Compound	Symmetry	System	Functional	Remark	Result	measured
W6RhNi	Pm-3, #200	-	MACE-MPA-0 (machine-learned potential)	-	longitudinal sound speed in the polycrystalline material 4.935 km/s; shear sound speed (polycrystalline) 2.452 km/s; Debye temperature from elastic constants 332.3 K	-
wurtzite ZnSe	P63mc	at 2 GPa	PBEsol	-	bulk modulus K 74 GPa	ZnSe (zincblende, F-43m) at ambient pressure: bulk modulus 62 GPa (ultrasonic)
Sn2TiS3Se3	P3m1, #156	at a pressure of 2 GPa	rVV10	-	atomic volume 23 Å3/atom	-
Li2Na2SeTe	P4mm, #99	-	PBEsol	-	effective mass of electrons 0.22 mₑ	-
AgAl3As2Te2	P-4m2, #115	-	PBEsol+D3(BJ)	-	ΔH_f -0.3 eV atom⁻¹	-
RbAgMgCl4	I4mm	on the lattice of RbKMgCl4	HSE06	-	calculated minimum direct band gap 4.511 eV	-
Ti3W3Al2C4	P3m1, #156	-	r2SCAN	-	ΔH_f -0.6 eV atom⁻¹	-
GeSiC2	R3m, #160	shear strain of +3.6% between the [1-100] and [0001] directions	PBEsol0	-	calculated energy band gap 1.4 eV	-
InAl3P2As2	R3m	-1% biaxial strain in the (0001) plane	r2SCAN	-	strain energy 2.486 meV/atom; ⟨σ_∥⟩ (tension positive) -1.759 GPa	-
CuZnAs	Cmcm	-	HSE06	doubtful: it includes the strain energy of another functional's geometry	ΔH_f 0.0 eV atom⁻¹	-
CsSr2SbO	P4/mmm, #123	-	vdW-DF-C09	-	lowest zone-centre optic mode frequency (negative when imaginary) -56.43 cm^-1	-
HfMoGe	Pnma, #62	+4.5% biaxial strain parallel to (100)	r2SCAN	-	first-shell Mo bond distance (max.) 2.785 Å; strain perpendicular to the (100) plane -3.450 %	-
LiScNiSi	F-43m, #216	-	Hartree-Fock	-	lowest zone-centre optic mode frequency (negative when imaginary) 176.5 cm^-1	-
C40 VSi2	P6222	+2.4% uniaxial strain along [11-20]	PBEsol	-	N(E) within ~0.2 eV of E_F 0.574 states/eV per atom; strain energy 7.931 meV/atom; uniaxial stress (tension positive) 8.329 GPa	-
SrZrPt2	P4/mmm, #123	-	PBEsol	-	bulk modulus K 98 GPa	-
InGa2PBi2	I-4m2, #119	-	r2SCAN	metallic, and in good metals electrons carry most of the heat; the lattice part leaves out scattering by electrons, so may be too high	lowest zone-centre optic mode frequency (negative when imaginary) 24.34 cm^-1; lattice thermal conductivity perpendicular to the c axis at room temperature 3.563 W/mK	-
TiSi3C4	P3m1, #156	+2.4% strain along [0001], no Poisson relaxation	GFN1-xTB (tight binding)	-	calculated minimum direct band gap 0.859 eV	-
1T-PtS2	-	shear strain of +1.12% between the [1-100] and [0001] directions	rev-vdW-DF2	-	lowest zone-centre optic mode frequency (negative when imaginary) 292.4 cm^-1	-
wurtzite BeTe	P6_3mc, #186	-	r2SCAN	-	shear modulus (VRH average) 42.22 GPa; Young's modulus E in the Hill approximation 102.4 GPa; C11 120.6 GPa; C12 34.26 GPa; C13 21.37 GPa; C33 140.2 GPa	-
Rb2PdH6	Fm-3m	-	PBEsol	-	C44 7.43 GPa; Poisson's ratio (Hill) 0.293; longitudinal sound speed in the polycrystalline material 2.828 km/s; shear sound speed (polycrystalline) 1.531 km/s; Debye temperature from elastic constants 199.0 K	-
HgCd3S3Te	R3m, #160	-	SevenNet-l3i5 (machine-learned potential)	-	shear modulus (VRH average) 13.25 GPa; Young's modulus E in the Hill approximation 36.27 GPa; C11 65.71 GPa; C12 36.41 GPa; C13 34.02 GPa; C33 75.97 GPa	-
Hf4CoMg	P4/mmm, #123	-	r2SCAN	-	calculated energy band gap 0.0 eV	-
ZrAu2Ga	Fm-3m, #225	-	rev-vdW-DF2	-	atomic volume 18 Å3/atom	-
SrSF	C2/m, #12	-	PET-MAD-S 1.6 (machine-learned potential)	-	ΔH_f -3.0 eV atom⁻¹	-
ZrMoS4	Pm, #6	+3% biaxial strain parallel to (001)	rVV10	-	lowest zone-centre optic mode frequency (negative when imaginary) 98.61 cm^-1	-
MgGa2Se2Te2	C2, #5	-	r2SCAN	-	Se–neighbour distance averaged over the 3 closest atoms 2.496 Å	-
Cs2WO2S2	C2/c, #15	-2.25% biaxial strain in (001), no Poisson relaxation	r2SCAN	-	lowest zone-centre optic mode frequency (negative when imaginary) 24.36 cm^-1; orientationally averaged electronic relative permittivity ε_r,∞ 3.209; static refractive index n(0) averaged over directions 1.791	-
InBPSb	R3m, #160	-	r²SCAN+SOC	-	calculated energy band gap 0.0 eV	-
epsilon-Ti2N	P42/mnm	-1.5% uniaxial strain along [110]	GFN1-xTB (tight binding)	-	strain energy 0.736 meV/atom; uniaxial stress (tension positive) -1.372 GPa	-
ZrMo2C	P6_3/mmc, #194	-	PBEsol	-	ΔH_f -0.1 eV atom⁻¹	-
ZrTiAgCu	P4mm	-	r2SCAN	-	cell parameter a 3.263 Å; c-axis length 6.421 Å; ρ 7.542 g/cm^3; mean nearest-neighbour distance 2.744 Å; Ti–neighbour distance averaged over the 14 closest atoms 2.993 Å; Zr–neighbour distance averaged over the 14 closest atoms 3.073 Å	-
La3AgO6	P2/m, #10	-	HSE06	doubtful: it includes the strain energy of another functional's geometry	ΔH_f -2.7 eV atom⁻¹	-